| formula | symmetry | case | method | remark | calculated direct band gap [eV] |
|---|---|---|---|---|---|
| GaAg2BO4(100) | I-4 | 4.8 Å thick layer | HSE03 | - | 2.811 |
| alpha-VAgO3 | - | - | LDA+U | - | 2.139 |
| YClBr2 | C2/m | nanosheet, 3 monolayers | rVV10 | - | 3.707 |
| Li2KSb | - | (010)-oriented slab, ca. 14 Å thick, in the ordered crystal's own setting, outermost Li sites occupied by Ag | HSE | - | 1.497 |
| Pb3S2Se(010) | P21/m | 9.0 Å thick layer | GGA-PBEsol | doubtful: the cells may differ in a second way, such as a distortion that only some of them made, so their differences needn't come from the stated change | 0.804 |
| Hg2SSe(110) | I-42d | 8.5 Å thick layer | DFT-LDA | - | 0.656 |
| CsTiSeS2 | P-1 | (100) surface, 16.1 Å film | HSEsol+SOC | - | 1.844 |
| Zn2HgS3(11-20) | R3m | 7.8 Å thick layer | HSEsol | - | 2.676 |